How well do first-principles methods describe UB2C (R-3m)?

Band gap. Calculations give 0.00 eV with HSE, 0.00 eV with GGA-PBEsol, 0.00 eV with GGA-PBE, 0.00 eV with r²SCAN and 0.00 eV with DFT-LDA. Measurements give 0 eV (β, rhombohedral, a metal, no gap).

Lattice constant c. Calculations give 10.53 Å with GGA-PBEsol. Experiment gives 10.784 Å (β, rhombohedral, powder x-ray diffraction).

Lattice constant a. Calculations give 6.497 Å with GGA-PBEsol. In the lab it is 6.537 Å (β, rhombohedral, powder x-ray diffraction).